formula; space group; system; method; remark; result
A15 Nb3Si; -; -; PBE; doubtful: the average over energy may be far from the value at the Fermi level itself, and can even change the other way; density of states N(E) averaged over approximately EF ± 0.4 eV 1.013 states/eV per atom
Pu2C3-type La2C3; -; neutral C self-interstitial, 40-atom simulation cell; PBEsol; -; density of states N(E) averaged over approximately EF ± 0.4 eV 0.508 states/eV per atom
NiPd; R-3m; -; PBE; -; "density of states N(E) averaged over approximately EF ± 0.4 eV 1.397 states/eV per atom; spin polarisation of the electronic states near the Fermi level -60.68 %; maximum site-projected spin moment 0.825 μB"
hexagonal close-packed Al; -; neutral monovacancy, 48-atom simulation cell; PBEsol; doubtful; density of states N(E) averaged over approximately EF ± 0.4 eV 0.432 states/eV per atom
Hf3Zr2TiN6; P2/m; -; LDA; -; density of states N(E) averaged over approximately EF ± 0.4 eV 0.326 states/eV per atom
Zr3Hf3C2N4; Amm2; -; WC; doubtful; density of states N(E) averaged over approximately EF ± 0.4 eV 0.244 states/eV per atom
W2TaN3; P-6m2; -; LDA; -; density of states N(E) averaged over approximately EF ± 0.4 eV 0.454 states/eV per atom
honeycomb IrNa2O3; -; substitutional Al on the Ir site, dopant: Al, 25%; r2SCAN; doubtful; "density of states N(E) averaged over approximately EF ± 0.4 eV 0.343 states/eV per atom; spin polarisation of the electronic states near the Fermi level -38.74 %; total spin moment ms of the cell 2.712 μB"
MoTiS2Se2; P-6m2; neutral vacant Se site, 24-atom simulation cell; GFN1-xTB (tight binding); doubtful: it relaxed to a cell whose proportions differ from the given one's by over 8%; density of states N(E) averaged over approximately EF ± 0.4 eV 0.490 states/eV per atom
Si3C; P-4m2; -; PBE; -; density of states N(E) averaged over approximately EF ± 0.4 eV 0.120 states/eV per atom
HfNbSnS6; P3m1; Ti substituting for Hf, 1 in 4; LDA; -; density of states N(E) averaged over approximately EF ± 0.4 eV 0.277 states/eV per atom
TaMoS2Te2; P-6m2; -; PBE+D3(BJ); -; density of states N(E) averaged over approximately EF ± 0.4 eV 0.523 states/eV per atom
NbTiSiGe; Cm; -; PBE; -; density of states N(E) averaged over approximately EF ± 0.4 eV 0.499 states/eV per atom
Hf3S2Se2Te2; -; neutral vacant Hf site (next to 1 S, 3 Se and 2 Te) in a sheet, 27-atom simulation cell; PBEsol; -; density of states N(E) averaged over approximately EF ± 0.4 eV 0.259 states/eV per atom
NbTaCS2; -; two-dimensional structure; r2SCAN; -; "density of states N(E) averaged over approximately EF ± 0.4 eV 0.269 states/eV per atom; E_mix (reference: Nb2CS2 and Ta2CS2 sheets of the same type) -2.693 meV/atom"
Zn2Ba; Imma; substitutional K on the Ba site, site fraction 1/8; PBE; -; density of states N(E) averaged over approximately EF ± 0.4 eV 0.664 states/eV per atom